Calculated properties

Hf3 Ni2 Si3 (space group Cmcm) by DFT (r2SCAN) → near-Fermi-level density of states (DOS, window half-width ≈ 0.4 eV) 0.442 states/eV per atom
Mo1 Pt2 Si3 (space group Pmc21), uniaxially strained by -1% along [001] by DFT-PBE → near-Fermi-level density of states (DOS, window half-width ≈ 0.4 eV) 0.201 states/eV per atom
Co3 Fe2 Mn2 Pt7 (space group P4mm) by DFT-PBEsol → near-Fermi-level density of states (DOS, window half-width ≈ 0.4 eV) 1.065 states/eV per atom, spin polarisation near the Fermi level -34.41 %, maximum atom-resolved spin moment 3.555 Bohr magnetons
Hf1 Nb2 O9 Pb3 (space group Cmmm) by WC → near-Fermi-level density of states (DOS, window half-width ≈ 0.4 eV) 0.304 states/eV per atom